r²SCAN+rVV10 gives an isolated slab with 6 metal-atom layers built from bulk P21/c HfO<sub>2</sub> in the (001) orientation (2×1, bare, 1 Zr for Hf per cell (53 Å²), dopants in the middle layers of the film) (remark: not checked against measurements) a solution energy (taking up monoclinic ZrO2 and giving off monoclinic HfO2) of 0.000 eV per Zr and a magnitude of the change on doping in the vacuum-level step of 0.01 eV.

RPBE//rev-vdW-DF2 predicts that CH<sub>3</sub>CHCH<sub>3</sub>* → CH<sub>3</sub>CHCH<sub>2</sub>* + H* on Si/Ti-terminated Ti<sub>5</sub>Si<sub>3</sub>(0001) (remark: not checked against measurements; the program warned about an electronic state) has a reaction energy (each species adsorbed separately) of -0.82 eV.

r²SCAN+rVV10 predicts that the ligand transfer F* + AlF(CH3)2 → CH3* + AlF2(CH3), which hands CH3 to a top Si atom (originally bonded to 3 O and 1 F) on α-cristobalite SiO<sub>2</sub>(101) slab with a surface concentration of 4.9 F atoms per nm² (1.63 nm² surface cell) has a zero-point correction to the activation barrier (from the adsorbed state) of 0.03 eV, a zero-point correction to the transition-state energy (relative to the separated reactants) of 0.06 eV, a zero-point correction to the adsorption energy before reaction of 0.03 eV and a zero-point correction to the reaction energy (from the separated reactants to the separated products) of 0.03 eV.

HSE06 gives Se on O's site in bixbyite In2O3 in Ia-3 (net spin 1 μB at charge +1 and 0 μB at charge 0) (remark: one charge is never the lowest (negative U)) a transition level above valence band (+1/0) of 1.37 eV and a transition level below conduction band (+1/0) of 1.23 eV.

HSE06-D3(BJ)//r²SCAN+rVV10 predicts that the reaction PHC(CH3)3* → PC(CH3)3* + H* (decomposition of an adsorbed fragment; the group's H moves to a surface Ge atom that is three or more bonds from its site, and its P atom bonds to a surface Si atom that is two bonds from its site) at the two atoms of one dimer (Si-PHC(CH3)3 and Si-H) on otherwise clean Si<sub>0.5</sub>Ge<sub>0.5</sub>(001)-(2×1) coherently strained to Si (−2.0% strain) (2.36 nm² surface cell) (remark: not checked against measurements; one random arrangement of the alloy) has a reaction energy of -0.04 eV and a reaction energy (to the product, at the best site found) of -0.32 eV.

harmonic transition-state theory on RPBE//rev-vdW-DF2 gives NbCl<sub>5</sub>(ads) → NbCl<sub>4</sub>(ads) + Cl(ads) on Si-terminated NbSi<sub>2</sub>(10-12), N(CH<sub>3</sub>)<sub>2</sub>-precovered at 3.3 nm⁻² (surface cell area 1.53 nm²) (remark: the layer rearranges into a higher form than its reference, and a lower one may exist; the saddle has no imaginary mode on a rigid slab; the surface itself rearranges; the search may have missed a lower arrangement of the layer; may be too fast, as any rise to the separated fragments isn't counted; the reactant is unbound in this method, so this means little) a log10 of the forward rate constant in s⁻¹ (200 °C) of 10.2, a log10 of the forward rate constant in s⁻¹ (300 °C) of 10.6 and a log10 of the forward rate constant in s⁻¹ (400 °C) of 10.9.

r²SCAN on HSE06 geometries predicts that a pair made of Sr at the La position and interstitial H (Sr<sub>La</sub>–H<sub>i</sub>) in A-type La<sub>2</sub>O<sub>3</sub> (charge -1, spin 1/2, about Cs symmetry, nucleus: O with 3 La at 2.32 to 2.41 Å, 1 Sr at 2.44 Å and 1 H at 2.47 Å, 2.47 Å from the atom with the most spin, mean of 2 alike) (remark: this charge is never the stable one) has a quadrupole coupling eQVzz/h of ¹⁷O of 0.53 MHz and a net spin on the atom (in its Voronoi cell) of 0.064 electrons.

r²SCAN+rVV10 gives phenylamine on clean InAs(110) (non-dissociative adsorption, θ = 0.64 nm⁻²) a net Bader charge on the adsorbate of 0.07 e and a vacuum level shift on adsorption of -0.64 eV.